{"compound": "gas-phase dissociative ionization e⁻ + Fe(C4H6)(CO) → Fe(CO) + 1,3-C4H6⁺ + 2 e⁻", "system": "ligand: butadiene", "method": "r2SCAN-D4//ωB97X-D3(BJ)", "remark": "not checked against measurements; a ground state's spin is unsure", "reaction threshold energy from thermochemistry at 0 K [eV]": 11.24}
{"compound": "gas-phase ion-pair formation e⁻ + MoO2Cl(OEt) → MoO2Cl⁻ + OEt⁺ (rearranged) + e⁻", "method": "ωB97M-V//ωB97X-D3(BJ)", "remark": "not checked against measurements; unsure, as CCSD(T) disagrees; a ground state's spin is unsure", "reaction threshold energy from thermochemistry at 0 K [eV]": 7.77}
{"compound": "gas-phase ion-pair formation e⁻ + SiMe3(nBu) → SiMe3⁻ + nBu⁺ (rearranged) + e⁻", "method": "B2GP-PLYP-D3(BJ)//ωB97X-D3(BJ)", "remark": "not checked against measurements", "reaction threshold energy from thermochemistry at 0 K [eV]": 10.01}
{"compound": "Cl-atom loss on electron ionization of gaseous SiOCl(OH) (products: SiO(OH)⁺ + Cl + 2 e⁻)", "method": "r2SCAN-D4//ωB97X-D3(BJ)", "remark": "not checked against measurements", "reaction threshold energy from thermochemistry at 0 K [eV]": 13.69}